{"compound": "vacancy-compensated Sr-doped Hf0.5Zr0.5O2 (monoclinic, P21/c) with 6.25% Sr on cation sites and 3.12% vacancies on O sites", "system": "epitaxially strained to the (001) plane of the polar phase at 0% biaxial strain, in its own lowest-energy orientation, single Hf15Zr15Sr2O62 SQS", "method": "r²SCAN+rVV10", "ρ [g/cm^3]": 7.773, "effective IR-active phonon frequency [cm-1]": 337}
{"compound": "lanthanum- and fluorine-doped tetragonal HfO2 (space group P42/nmc) with La on 6.25% of the cation sites and F on 3.12% of the anion sites", "system": "zero stress, one Hf30La2O62F2 special quasirandom structure (SQS)", "method": "r²SCAN+rVV10", "remark": "the tetragonal cell is distorted, and is tetragonal only on average", "ρ [g/cm^3]": 10.219, "effective IR-active phonon frequency [cm-1]": 179}